Simulation summary

[DFT-PBEsol] nickel in Fm-3m, surface step with line direction [011] on the (100) plane, obtained from the unreconstructed stepped (5 -1 1) surface with single-layer steps and 6.1 Å terraces (remark: the same calculation in r2SCAN+rVV10 missed its lab check): step formation energy E_step per unit cell along the step = 210 meV, step energy per unit length = 85.7 meV/Å